Calculated properties

Compound  Symmetry  System  expt.  Functional  Remark  Result
SiGe7  P-43m, #215  -  -  PW91  doubtful: it includes the strain energy of another functional's geometry  alloy formation energy referenced to the Fd-3m phases of silicon and germanium 9.491 meV/atom
Pt2GeCO2  Pc, #7  -  -  DFT-PBEsol  doubtful  orientationally averaged effective hole mass (harmonic average) 0.621 m_e
SnGeO4  Cmmm  N substituting for O (next to 1 Ge and 2 Sn), 1 in 16  -  HSE06@PBE  -  calculated widest band gap in the vicinity of the Fermi level 2.574 eV; calculated HOMO-LUMO gap 2.574 eV; net μ_spin per cell 1 μ_B; highest spin moment of any atom 0.289 μ_B
MoSnCdO6  P312, #149  point defect Vac_{O}[0], 27-atom supercell  -  DFT-PBE  -  mean outward displacement of first-shell atoms from the defect site 0.284 Å; greatest distance moved by any host atom 0.314 Å
V2AlC MAX phase  P63/mmc  neutral Al-on-V antisite, 32-atom cell, from the pure elements  -  DFT-PBEsol  -  formation enthalpy 1.57 eV
BaPtSi  P213  neutral Pt vacancy, 24-atom cell, from the pure elements  -  PET-OMAD-S (machine-learned potential)  -  formation enthalpy 2.82 eV
InScYN3  Imm2, #44  -  -  DFT-PBE  -  orientationally averaged effective hole mass (harmonic average) 0.628 m_e; Voigt–Reuss–Hill shear modulus 96.04 GPa; Young's modulus (Voigt–Reuss–Hill average) 241.7 GPa; ν_VRH 0.259; longitudinal wave velocity of the polycrystalline aggregate 6.940 km s⁻¹
TiZrHfN3  P3m1, #156  -  -  DFT-PBEsol  -  average DOS within approximately ±0.4 eV of the Fermi level 0.336 states/eV per atom
CaMgSi  -  (010) film, about 9 Å thick  -  DFT-PBE  -  IP 3.43 eV
cubic boron phosphide  -  (110) surface, film 11.3 angstroms in thickness  -  DFT-HSE06  -  CBM depth below vacuum 4.98 eV
AgAuF4 (silver tetrafluoroaurate)  I4/mcm, #140  point defect Na_{Ag}, 1/4 substitution  -  DFT (LDA)  -  a-axis lattice constant 5.514 Å; cell length c 10.51 Å; mean dopant–neighbour distance over the 8 closest atoms 2.377 Å; atomic volume change ΔΩ/Ω0 -1.087 %
CdSeO3 (cadmium selenite)  Pnma, #62  point defect N_{O} (1-fold site), x_N = 8.33%  -  DFT-PBEsol  -  a-axis lattice constant 6.291 Å; b 8.114 Å; cell length c 5.334 Å; average distance from the dopant site to its nearest neighbor 1.754 Å; atomic volume change ΔΩ/Ω0 0.771 %
NiAl (nickel monoaluminide)  P4/mmm, #123  point defect Cu_{Ni}, (001)-oriented, in-plane biaxial strain of -1%, 1 of 16 sites doped  -  PET-OMat-S (machine-learned potential)  -  substitution energy E_sub 0.78 eV
MgZnSSe  P3m1  (11-20) surface, 6.0 Å film  -  PBE0@PBE  -  calculated Eg^dir 4.490 eV
Mg3P2 (magnesium phosphide)  Pn-3m, #224  (111) surface, film 10.4 angstroms in thickness  bulk Mg3P2 (Ia-3): band gap 1.6 eV (approximate value)  PBE0@PBE  -  calculated band gap 2.73 eV
zinc-blende CuCl  F-43m  (110) surface, 5.6 Å film  -  DFT-HSE06  -  IP 6.54 eV
Cd3S2Se  P-3m1, #164  (11-20) surface, film 5.8 angstroms in thickness  -  DFT-r2SCAN  -  average distance from each atom to its closest neighbor 2.696 Å; film thickness measured between the outermost atomic centers 4.049 Å; shortest interatomic distance 2.646 Å
HfZrO4 (HZO)  Pmmn, #59  -  -  DFT-PBEsol  -  V/N 10.9 Å³/atom
AlSc3Y2N6  C2/m, #12  -  -  DFT-PBE  doubtful: the gap is so narrow that the bands may be inverted  effective mass of electrons 0.25 m_e
TiSnPb2O6  I4/m, #87  -  -  LAK  -  calculated band gap 2.86 eV
tetragonal perovskite potassium niobate  -  point defect Cl_{O} (6-fold site), 1/24 substitution  -  DFT-PBE  -  a-axis lattice constant 3.951 Å; cell length c 4.654 Å; average distance from the dopant site to its nearest neighbor 2.614 Å; atomic volume change ΔΩ/Ω0 7.873 %
t-hafnium oxide  -  -  HfO2 (phase not stated): band gap 5.8 eV  DFT-r2SCAN  -  calculated band gap 5.10 eV
AgNa5Li2O4  C2/m, #12  -  -  DFT-PBEsol  doubtful: it includes the strain energy of another functional's geometry  E_form -1.12 eV atom⁻¹
In2Ga2P3Bi  Cm, #8  (010) surface, film 4.1 angstroms in thickness  -  DFT-PBEsol  -  calculated band gap 1.44 eV